Task: estimate the LDA result for a Cu dopant on a Co site (CuCo) in NbRhCo4 (F-43m, No. 216) (1 out of 16).
Answer: N(E) within ~0.4 eV of EF 1.436 states/eV per atom, spin polarization ratio near the Fermi energy -45.49 %, M_tot per cell 19.17 Bohr magnetons and maximum spin magnetic moment on a single atom 1.248 Bohr magnetons

Q: What does r2SCAN+D3(BJ) give for Zr6C3N2 (C2/m, No. 12)?
A: The volume is 13.7 Å³/atom.

Task: estimate the r²SCAN result for Pd9Sn2Pb (P-3m1, No. 164).
Answer: enthalpy of formation -0.44 eV atom⁻¹

Task: estimate the PBEsol result for the (10-10) surface of Sc6PtSe2 (P-62m, No. 189) (6.5 Å thick film).
Answer: surface energy per unit area 0.92 J/m²

Q: What does PET-MAD-S 1.6+D3(BJ) (machine-learned potential) give for a Ge dopant on a Sn site (GeSn) in Cu2HgSnSSe3 (Cm, No. 8) (1 out of 4)?
A: The ΔE_sub is 0.29 eV.

Q: What does WC give for BeCdHgTe3 (Cm, No. 8)?
A: The directional harmonic mean hole mass ⟨1/mh*⟩⁻¹ is 0.149 m_0.

Q: What does QSGW give for cubic BP?
A: The E_onset (α = 10 μm⁻¹) is 4.223 eV, the reflectance at 589 nm is 24.86 %, the n at 589 nm is 2.989, the k (589 nm) is 0.000, the n at 193 nm is 5.258 and the k (193 nm) is 1.650.
Measurements on it find a refractive index of 3.25 (at 589 nm).

Task: estimate the HSE06 result for the (001) surface of ZrB12 (Fm-3m, No. 225) (7.4 Å thick film).
Answer: computed VBM–CBM gap 0.00 eV
As measured, bulk ZrB12 (Fm-3m) has a band gap of 0 eV (a metal, no gap).

Q: What does HSE06 give for the (110) surface of MnNi2Al3 (P4/mmm, No. 123) (5.9 Å thick film)?
A: The net magnetization is 0.62 μB/atom.

Q: What does MACE-MPA-0 (machine-learned potential) give for IrCo4Ni3 (P3m1, No. 156)?
A: The lowest Γ-point phonon frequency excluding acoustic modes (imaginary reported as negative) is 49.34 cm-1.

Q: What does LDA give for K3ScH5F (P1, No. 1) (remark: doubtful)?
A: The directional harmonic mean hole mass ⟨1/mh*⟩⁻¹ is 1.906 m_0.

Q: What does LDA give for the (001) surface of Ca2NbN3 (C2/c) (10.5 Å film)?
A: The electron affinity χ is 1.70 eV.

Task: estimate the HSE06 result for an Au dopant on an Ag site (AuAg) in Ca2AgIn (Fm-3m, No. 225) (1 out of 8).
Answer: N(E) within ~0.4 eV of EF 0.521 states/eV per atom

Q: What does SCAN give for an As dopant on a Si site (AsSi) (site 1 of 2) in PdSi3P4 (I-42m, No. 121) (1 out of 12)?
A: The computed largest gap near EF is 0.294 eV and the computed energy of the lowest unoccupied state relative to the highest occupied state is 0.000 eV.

Task: estimate the HSE06 result for Na substituting for Rb in Rb2KVOF5 (I4mm) (1 in 6).
Answer: computed energy of the lowest unoccupied state relative to the highest occupied state 3.812 eV, M_tot per cell 3 Bohr magnetons and maximum spin magnetic moment on a single atom 1.045 Bohr magnetons

Task: estimate the HSE06 result for the (11-20) surface of Cr2GaN (R3m, No. 160) (8.5 Å thick film) (remark: doubtful: it includes the strain energy of another functional's geometry).
Answer: surface energy per unit area 1.77 J/m²